Calculations on polar orthorhombic (Pca21) ZrO2 with In on 6.25% of the cation sites and compensating vacancies on 1.56% of the O sites (clamped to the polar phase's (001) plane at 0% biaxial strain, in its own lowest orientation, one quasi-random Zr30In2O63 cell) with PBEsol (remark: not checked against measurements) yield a computed band gap (counting any defect levels) of 3.42 eV.